* EuInN (space group No. 129): DFT-r2SCAN B_0 80 GPa
* Au3SnP7 (space group P21/m): DFT-HSE06 calculated minimum direct energy gap 0.76 eV, calculated band gap with SOC 0.47 eV
* Ba2As (space group No. 164): DFT-r2SCAN density 3.58 g/cm^3, ΔE vs. competing phases 36 meV atom⁻¹, cohesive energy per atom 3.40 eV per atom, DOS at the Fermi level 0.47 per eV per atom
* AgCrZrS4 (space group No. 74): DFT-r2SCAN E_f -1.19 eV per atom
* spinel sodium tungstate: G₀W₀@r2SCAN (with r2SCAN's spin-orbit coupling added) calculated minimum direct band gap (G0W0+SOC) 7.85 eV, smallest vertical gap minus band gap by single-shot GW including spin-orbit effects 0.00 eV
* NiIrGe2 (space group No. 31): DFT-r2SCAN V/N 14.6 A^3/atom
* V6IrSi (space group No. 200), (201) surface: DFT-r2SCAN surface energy 2.97 J m⁻²
* Ti2Si (space group No. 189): DFT-r2SCAN rigidity modulus 89 GPa, Young's modulus E 222 GPa
* Ba8LaCr7F40 (space group P1), gap: own, wavelength: 589, thickness: 500: r2SCAN+U with independent particles and r2SCAN+U's gap, where absorption reaches 1 per μm (remark: by direct transitions alone, 1.23 eV above the indirect gap) threshold energy hν for an absorption coefficient of 1 per micron 5.04 eV
* BaCu3Ga2 (space group No. 63): DFT-r2SCAN B_0 72 GPa
* Te3Se (space group No. 12), (001) surface: r2SCAN+rVV10 surface energy 0.25 J m⁻²
* Hf15SiO32 (space group No. 1): DFT-r2SCAN V/N 11.1 A^3/atom